With PET-OMat-S (machine-learned potential), we obtain for PtTl2F6 [P-3m1] (ε_[1-100] = -1.5%, uniaxial) an energy difference ΔE with respect to the unstrained lattice of 0.287 meV per atom and an axial stress under uniaxial loading (tensile positive) of -0.314 GPa. With HSEsol, we obtain for AlBN2 [P3m1] a computed direct band gap of 6.464 eV and a reciprocal of the direction-averaged inverse hole effective mass of 0.773 m_0.